Simulation summary

At the r2SCAN-D4//ωB97X-D3(BJ) level, the gas-phase ion-pair formation e⁻ + CrOCl2 → CrCl2⁺ + O⁻ + e⁻ (remark: not checked against measurements) shows a thermochemical threshold energy at 0 K of 13.09 eV.